First-principles data

Formula  System  Theory  Remark  Charge state stable for all Fermi levels in the Si band gap [e]
Si dangling bond (backed by two Si and one O) with added SH near the interface of La-doped HfO2/SiO2 on Si(001)  0.4 Å into the Si from interface 4, the lower (001) face of Si against SiO2  r²SCAN  one site in one model; shallow levels aren't counted; a lower structure may be missing; its depth differs with its charge  0.00
interstitial Si near the interface of SiO2 on Si(001) (model 3)  4.2 Å into the amorphous SiO2 from interface 1, bonded to 4 O at charge +2, bonded to 3 O + 1 Si at charge 0  r²SCAN  one site in one model; shallow levels aren't counted; the defect moves or rebonds away from this site  0.00
near-interface N vacancy in Si₃N₄/Si(111)  2.4 Å into the amorphous Si3N4 from interface 1, at a site bonded to 3 Si  r²SCAN  one site in one model; shallow levels aren't counted  1
O-decorated regular Si-Si bond near the Si₄O₅N₂/Si(001) interface  0.1 Å into the amorphous Si4O5N2 from interface 2  TASK  one site in one model; shallow levels aren't counted; the defect moves or rebonds away from this site  0.00